Simulation summary

PET-OMat-S (machine-learned potential) run on LiHgI3 in C2/m finished: incompressibility = 11 GPa
GGA-PBEsol run on CaMnS2O8 in C2/m, No. 12 finished: incompressibility = 56 GPa
MACE-MPA-0 (machine-learned potential) run on LaYMn2Fe2P4 in C222, No. 21 finished: incompressibility = 129 GPa
GGA-PBEsol run on BaCaZnP2 in Cmc2_1, No. 36 finished: incompressibility = 53 GPa